{"formula": "W in place of one Ru atom 0.2 Å below the Ru/Si-terminated CsCl-type RuSi(110) surface", "xc": "rev-vdW-DF2", "height of W above the clean surface's top atoms [Å]": -0.03, "displacement of W from the lattice site [Å]": 0.14, "distance from W to the nearest Si [Å]": 2.57, "distance from W to the nearest Ru [Å]": 2.92, "Bader charge of W [e]": 0.24, "largest displacement of a host atom [Å]": 0.07}
{"formula": "W in place of one Si atom in the top plane of the Si-terminated hexagonal MoSi2(10-11) surface", "xc": "rev-vdW-DF2", "height of W above the clean surface's top atoms [Å]": -0.08, "displacement of W from the lattice site [Å]": 0.21, "distance from W to the nearest Si [Å]": 2.48, "distance from W to the nearest Mo [Å]": 2.48, "Bader charge of W [e]": 0.16, "largest displacement of a host atom [Å]": 0.31}
{"formula": "single W-for-Ni substitution 4.0 Å under the mixed Ni–Si termination of NiSi(111)", "case": "shortest axis b, longest axis c", "xc": "rev-vdW-DF2", "height of W above the clean surface's top atoms [Å]": -3.79, "displacement of W from the lattice site [Å]": 0.24, "distance from W to the nearest Si [Å]": 2.39, "distance from W to the nearest Ni [Å]": 2.70, "Bader charge of W [e]": 0.03, "largest displacement of a host atom [Å]": 0.25}
{"formula": "single tungsten atom substituted into the rhodium lattice 3.7 Å beneath the (100) face", "xc": "rev-vdW-DF2", "height of W above the clean surface's top atoms [Å]": -3.73, "displacement of W from the lattice site [Å]": 0.00, "distance from W to the nearest Rh [Å]": 2.68, "Bader charge of W [e]": 1.04, "largest displacement of a host atom [Å]": 0.06}